Calculated properties

| Compound | Symmetry | System | Method | Remark | Result |
|---|---|---|---|---|---|
| calcium metavanadate (CaV₂O₆) | C2/m | Cd-for-vanadium substitution (Cd_{V}), 1 in 6 | HSE | doubtful | calculated widest band gap in the vicinity of the Fermi level 1.589 eV |
| Ga8B8P11TeSb4 | P1 | - | GGA-PBEsol | - | calculated widest band gap in the vicinity of the Fermi level 0.369 eV; calculated E_LUMO − E_HOMO 0.000 eV |